Calculated properties

Q: What does r2SCAN give for Sr3Ni2Cu4P6 (strontium nickel copper phosphide) (#71)?
A: The E_f is -0.71 eV per atom.